DFT-r2SCAN predicts that alpha-quartz GeO$_{2}$ (remark: doubtful: it includes the strain energy of another functional's geometry) has an energy relative to the P6222 phase of -84.54 meV per atom.